{"formula": "Al4Ca", "sg": "I4/mmm", "case": "Ca on Al's site, site of multiplicity 4 and symmetry -4m2", "xc": "RPBE + dilute-defect thermodynamics with r2SCAN vibrations", "remark": "not checked against measurements", "log10 of the equilibrium concentration per lattice site at 400 °C (stoichiometric crystal)": -16.3, "log10 of the equilibrium concentration per lattice site at 400 °C (0.2 at.% excess Al)": -19.2, "log10 of the equilibrium concentration per lattice site at 400 °C (0.2 at.% excess Ca)": -3.1}
{"formula": "W5Si3 (pentatungsten trisilicide)", "sg": "I4/mcm", "case": "Si vacancy, Wyckoff position of multiplicity 8, site symmetry m.2m", "xc": "PBEsol + dilute-defect thermodynamics with r2SCAN vibrations", "remark": "the same calculation in r2SCAN missed its lab check on diffusion in compounds", "log10 of the equilibrium concentration per lattice site at 400 °C (stoichiometric crystal)": -13.7, "log10 of the equilibrium concentration per lattice site at 400 °C (0.2 at.% excess Si)": -17.4, "log10 of the equilibrium concentration per lattice site at 400 °C (0.2 at.% excess W)": -11.9}
{"formula": "Ti5Si3 (pentatitanium trisilicide)", "sg": "P63/mcm", "case": "Ti vacancy, Wyckoff multiplicity 6, site symmetry m2m", "xc": "PBEsol + dilute-defect thermodynamics with r2SCAN vibrations", "remark": "the same calculation in r2SCAN missed its lab check on diffusion in compounds", "log10 of the equilibrium concentration per lattice site at 400 °C (stoichiometric crystal)": -25.8, "log10 of the equilibrium concentration per lattice site at 400 °C (0.2 at.% excess Si)": -21.0, "log10 of the equilibrium concentration per lattice site at 400 °C (0.2 at.% excess Ti)": -28.8}
{"formula": "HfSi2 (hafnium disilicide)", "sg": "Cmcm", "case": "Si-on-Hf antisite defect", "xc": "RPBE + dilute-defect thermodynamics with r2SCAN vibrations", "remark": "not checked against measurements", "log10 of the equilibrium concentration per lattice site at 400 °C (stoichiometric crystal)": -10.0, "log10 of the equilibrium concentration per lattice site at 400 °C (0.2 at.% excess Hf)": -17.5, "log10 of the equilibrium concentration per lattice site at 400 °C (0.2 at.% excess Si)": -6.2}
{"formula": "TaSi2", "sg": "P6222", "case": "Si on Ta's site", "xc": "PBEsol + dilute-defect thermodynamics with r2SCAN vibrations", "remark": "not checked against measurements", "log10 of the equilibrium concentration per lattice site at 400 °C (stoichiometric crystal)": -22.5, "log10 of the equilibrium concentration per lattice site at 400 °C (0.2 at.% excess Si)": -3.2, "log10 of the equilibrium concentration per lattice site at 400 °C (0.2 at.% excess Ta)": -42.1}
{"formula": "Mo5Si3 (pentamolybdenum trisilicide)", "sg": "I4/mcm", "case": "Mo on Si's site paired with interstitial Si, most stable of the geometries considered", "xc": "r2SCAN + dilute-defect thermodynamics with r2SCAN vibrations", "remark": "not checked against measurements", "log10 of the equilibrium concentration per lattice site at 400 °C (stoichiometric crystal)": -37.9, "log10 of the equilibrium concentration per lattice site at 400 °C (0.2 at.% excess Mo)": -35.6, "log10 of the equilibrium concentration per lattice site at 400 °C (0.2 at.% excess Si)": -40.6}
{"formula": "HfAl", "sg": "Cmcm", "case": "Hf on Al's site paired with interstitial Al, most stable of the geometries considered", "xc": "RPBE + dilute-defect thermodynamics with r2SCAN vibrations", "remark": "not checked against measurements", "log10 of the equilibrium concentration per lattice site at 400 °C (stoichiometric crystal)": -25.9, "log10 of the equilibrium concentration per lattice site at 400 °C (0.2 at.% excess Al)": -28.8, "log10 of the equilibrium concentration per lattice site at 400 °C (0.2 at.% excess Hf)": -23.0}
{"formula": "Ni3Si (trinickel silicide)", "sg": "Pm-3m", "case": "native Si interstitial, Si–Ni split dumbbell centred on a Ni lattice site, aligned close to ⟨100⟩", "xc": "RPBE + dilute-defect thermodynamics with r2SCAN vibrations", "remark": "not checked against measurements; uses lower magnetic states in which it wasn't relaxed", "log10 of the equilibrium concentration per lattice site at 400 °C (stoichiometric crystal)": -24.0, "log10 of the equilibrium concentration per lattice site at 400 °C (0.2 at.% excess Ni)": -27.5, "log10 of the equilibrium concentration per lattice site at 400 °C (0.2 at.% excess Si)": -20.6}
{"formula": "TiSi2", "sg": "Fddd", "case": "interstitial Si, in an open site, not as a dumbbell, lowest such form found, with a the shortest axis and c the longest", "xc": "PBEsol + dilute-defect thermodynamics with r2SCAN vibrations", "remark": "not checked against measurements", "log10 of the equilibrium concentration per lattice site at 400 °C (stoichiometric crystal)": -17.8, "log10 of the equilibrium concentration per lattice site at 400 °C (0.2 at.% excess Si)": -12.6, "log10 of the equilibrium concentration per lattice site at 400 °C (0.2 at.% excess Ti)": -22.7}
{"formula": "Al2Lu", "sg": "Fd-3m", "case": "native Al interstitial, lowest-energy non-dumbbell interstitial found, in an open site", "xc": "PBEsol + dilute-defect thermodynamics with r2SCAN vibrations", "remark": "not checked against measurements", "log10 of the equilibrium concentration per lattice site at 400 °C (stoichiometric crystal)": -25.9, "log10 of the equilibrium concentration per lattice site at 400 °C (0.2 at.% excess Al)": -23.5, "log10 of the equilibrium concentration per lattice site at 400 °C (0.2 at.% excess Lu)": -28.4}
{"formula": "NiSi2", "sg": "Fm-3m", "case": "Ni vacancy", "xc": "r2SCAN + dilute-defect thermodynamics with r2SCAN vibrations", "remark": "this method missed its lab check on diffusion in compounds; which defect holds an off-stoichiometry is unsure", "log10 of the equilibrium concentration per lattice site at 400 °C (stoichiometric crystal)": -4.8, "log10 of the equilibrium concentration per lattice site at 400 °C (0.2 at.% excess Ni)": -7.9, "log10 of the equilibrium concentration per lattice site at 400 °C (0.2 at.% excess Si)": -2.6}
{"formula": "RhAl", "sg": "Pm-3m", "case": "Al on Rh's site", "xc": "RPBE + dilute-defect thermodynamics with r2SCAN vibrations", "remark": "not checked against measurements", "log10 of the equilibrium concentration per lattice site at 400 °C (stoichiometric crystal)": -20.5, "log10 of the equilibrium concentration per lattice site at 400 °C (0.2 at.% excess Al)": -11.0, "log10 of the equilibrium concentration per lattice site at 400 °C (0.2 at.% excess Rh)": -29.9}
{"formula": "YSi (yttrium monosilicide)", "sg": "Cmcm", "case": "native Si interstitial, lowest-energy non-dumbbell interstitial found, in an open site", "xc": "PBEsol + dilute-defect thermodynamics with r2SCAN vibrations", "remark": "not checked against measurements", "log10 of the equilibrium concentration per lattice site at 400 °C (stoichiometric crystal)": -20.1, "log10 of the equilibrium concentration per lattice site at 400 °C (0.2 at.% excess Si)": -12.9, "log10 of the equilibrium concentration per lattice site at 400 °C (0.2 at.% excess Y)": -34.1}
{"formula": "Zr4Al3", "sg": "P6/mmm", "case": "Al on Zr's site paired with interstitial Zr, lowest such form found", "xc": "r2SCAN + dilute-defect thermodynamics with r2SCAN vibrations", "remark": "not checked against measurements; uses lower magnetic states in which it wasn't relaxed", "log10 of the equilibrium concentration per lattice site at 400 °C (stoichiometric crystal)": -30.6, "log10 of the equilibrium concentration per lattice site at 400 °C (0.2 at.% excess Al)": -25.9, "log10 of the equilibrium concentration per lattice site at 400 °C (0.2 at.% excess Zr)": -35.3}
{"formula": "Os2Al3", "sg": "I4/mmm", "case": "Os vacancy", "xc": "PBEsol + dilute-defect thermodynamics with r2SCAN vibrations", "remark": "the same calculation in r2SCAN missed its lab check on diffusion in compounds; uses lower magnetic states in which it wasn't relaxed", "log10 of the equilibrium concentration per lattice site at 400 °C (stoichiometric crystal)": -13.7, "log10 of the equilibrium concentration per lattice site at 400 °C (0.2 at.% excess Al)": -8.7, "log10 of the equilibrium concentration per lattice site at 400 °C (0.2 at.% excess Os)": -18.7}
{"formula": "ScSi (scandium monosilicide)", "sg": "Cmcm", "case": "native Si interstitial, lowest-energy non-dumbbell interstitial found, in an open site", "xc": "PBEsol + dilute-defect thermodynamics with r2SCAN vibrations", "remark": "not checked against measurements", "log10 of the equilibrium concentration per lattice site at 400 °C (stoichiometric crystal)": -20.5, "log10 of the equilibrium concentration per lattice site at 400 °C (0.2 at.% excess Sc)": -33.9, "log10 of the equilibrium concentration per lattice site at 400 °C (0.2 at.% excess Si)": -13.0}